Formula; Space group; Case; Functional; Remark; Result
orthorhombic Ti5As2S; Pbam, no. 55; Se_S center, 1 out of 4; BEEF-vdW; doubtful: it includes the strain energy of another functional's geometry; substitutional energy 1.24 eV
rhombohedral Ga4Al2PAs5; R3, no. 146; Ge_P center, 1 out of 4; DFT (r2SCAN); -; "unit cell dimension a 6.891 angstrom; cell length c 19.68 angstrom; average distance from the impurity site to the 4 nearest atoms 2.418 angstrom; ΔV_atom/V_atom 0.573 %"